Compound	Symmetry	Case	Theory	Remark	Result
intermetallic TaNb2W4Mo	Pmmm, no. 47	zirconium replacing niobium (Zr_Nb), 1-in-8 replacement	r2SCAN meta-GGA	-	lattice constant a 4.532 Å; lattice constant b 4.556 Å; lattice constant c 6.431 Å; mean distance from the doped site to its 8 nearest neighbours 2.813 Å; change in volume per atom 0.507 %
intermetallic HfNb11	C2/m, no. 12	neutral niobium vacancy (V_Nb) (site 5 of 5), cell size N_atoms = 36	HSE06 hybrid DFT	-	density of states within about 0.4 eV of the Fermi level 1.129 states/eV per atom
barium lanthanum antimonide (BaLa5Sb6)	C2/m, no. 12	(010) facet, d_slab = 6.9 Å	HSE06 hybrid DFT	-	work function 3.85 eV
AgCu2PS4	I-42m, no. 121	manganese replacing copper (Mn_Cu), 1-in-8 replacement	r2SCAN meta-GGA	-	substitution energy 0.03 eV
calcium magnesium copper phosphide (Ca2Mg2CuP3)	P63/mmc, no. 194	neutral phosphorus vacancy (V_P) (7-fold site), cell size N_atoms = 48	HSE06 hybrid DFT	-	calculated widest gap near the Fermi level 0.826 eV; calculated gap between filled and empty levels 0.126 eV; net spin moment of the cell 1 μB; largest spin moment on one atom 0.033 μB
Mg3SSe2	Cc	(010) surface, 18.6 Å film	DFT-LDA	doubtful: it includes the strain energy of another functional's geometry	surface energy 0.68 J/m2
(110) Cr3CAs surface	Cmcm, no. 63	d_slab = 5.6 Å	r2SCAN meta-GGA	not the ground state; doubtful	density of states within about 0.2 eV of the Fermi level 0.397 states/eV per atom; spin polarisation near the Fermi level 50.45 %; largest spin moment on one atom 3.097 μB
La8GeTe4S3	R-3m, no. 166	neutral tellurium interstitial (Te_i), vs. pure elements, 32 atoms/cell	rev-vdW-DF2	doubtful: it includes the strain energy of another functional's geometry	formation energy 1.51 eV
intermetallic La2ScIr4Ga3	C222, no. 21	yttrium replacing lanthanum (Y_La), 1-in-6 replacement	HSE06 hybrid DFT	-	substitution energy 0.01 eV
La3Zn2Ga	Cmmm	-	mBEEF	-	calculated band gap 0.00 eV
Sc5Pd2As	Fmmm	neutral Sc interstitial, 32-atom cell, from the pure elements	r2SCAN meta-GGA	-	formation energy 3.07 eV
CsIBr	Cm, no. 8	-	WC	doubtful: it includes the strain energy of another functional's geometry	energy of mixing from CsBr2 and CsI2 in the C2/m structure 6.514 meV/atom
Ti2Ru2NiAl	P3m1	-	r2SCAN+rVV10	-	density of states within about 0.4 eV of the Fermi level 0.720 states/eV per atom
intermetallic MoNi2Zn	-	(110) slab, roughly 7 Å in thickness, outermost Mo sites occupied by W	HSE06 hybrid DFT	-	density of states within about 0.2 eV of the Fermi level 0.417 states/eV per atom
Ba2SrReO6	C2/m	-	HSE03	-	calculated band gap 0.00 eV
TiO	P-62m	Li substituting for Ti (3-fold site), 1 in 18	HSE06 hybrid DFT	-	substitution energy 1.87 eV
strontium manganese rhenium silicide (Sr4MnRe3Si4)	I-42m, no. 121	-	HSE06 hybrid DFT	not the ground state	calculated band gap 0.00 eV
HgZn5Se3Te3	Cm	I substituting for Te (site 2 of 3), 1 in 9	DFT (PBEsol)	doubtful	substitution energy 0.53 eV
(100) Sr2Ag2NiO2Se2 surface	I4/mmm, no. 139	d_slab = 5.9 Å	r2SCAN meta-GGA	-	work function 3.75 eV
B4PAs2Sb	R3m, no. 160	carbon replacing boron (C_B) (next to 4 As), 1-in-16 replacement	MACE-MPA-0 (machine-learned potential)	-	substitution energy 1.95 eV
titanium nickel gallium nitride (Ti4NiGaN2)	P-6m2, no. 187	-	DFT (PBEsol)	-	volume 12.1 Å³/atom
InSbS2	Cm	-	AFQMC	-	cohesive energy 3.148 eV/atom
HfTiTa2Ge2	I4mm	Sc substituting for Ta, 1 in 10	r2SCAN meta-GGA	-	density of states within about 0.4 eV of the Fermi level 0.543 states/eV per atom
sodium indium antimonide (Na3InSb2)	P21/c, no. 14	tin replacing antimony (Sn_Sb) (site 3 of 4), 1-in-16 replacement	N12	doubtful	net spin moment of the cell 0.319 μB; largest spin moment on one atom 0.046 μB